Calculated properties

Calculations on a bilayer of GaSe-type In2SSe (Se-In-In-S from the bottom) on GaSe-type In2SSe (S-In-In-Se from the bottom) in AbbA BaaB stacking (sites lettered from the bottom, anions in capitals) with LDA (remark: not checked against measurements) yield a valence band edge Ev relative to the vacuum above the top surface of -6.110 eV and a CBM vs. vacuum (top surface) of -4.916 eV.

Calculations on an O atom (bonded to 1 In and 2 Ga; 3.45 Å from the defect) at interstitial H (charge +1; as a hydroxyl; nearest metals In at 2.5 Å, Ga at 2.7 Å, In at 2.7 Å, In at 2.8 Å and Ga at 2.9 Å) in amorphous ternary oxide containing indium and gallium in a mole ratio of 1 to 1 with r2SCAN (remark: not checked against measurements; a learned potential made the glass; without the cell's charged background, about 0.2 eV higher per unit of positive charge; with the core hole its sign may differ) yield an O 1s binding energy shift without final-state effects, relative to the O average in the defect-free film of -0.02 eV and an O 1s binding energy shift without final-state effects, relative to the same atom in the absence of the defect of 0.01 eV.

Calculations on the reaction Si-C + H2S → Si-SH + H-C of one molecule with one Si-C bond in amorphous Si40O40N18C10H14 cell representing SiOCN with 11 at.% H (at one 1.98 Å bond picked for a low transition state and for a low product, with the attacked Si bonded to 2 O, 1 N and 1 C, and the leaving C to 2 H and 2 Si at angles of 97°, 109° and 140° to the bond, with the molecule beside it, before it reacts) with r2SCAN+rVV10 (remark: the glass is a bond-switching model) yield a distance of the departing carbon atom from the attacked silicon atom of 1.97 angstrom, a d(Si–S) between the attacked atom and the S from the molecule of 3.59 angstrom, a r(S_mol···H_transferred) of 1.34 angstrom and a C···H distance (leaving atom to transferred atom) of 3.56 angstrom.

Calculations on N2H4* decomposition to NH2NH* + H* over Mo(110) in the presence of coadsorbed ethylcyclopentadienyl (EtCp) at 2.3 nm⁻² (1.75 nm² cell) with optB88-vdW//rev-vdW-DF2 (remark: the same calculation in rev-vdW-DF2 missed its lab check on clean surfaces' barriers) yield an ETS − EIS, with the adsorbed reactant as initial state of 0.52 eV and an Ea,rev (from separately adsorbed products) of 1.79 eV.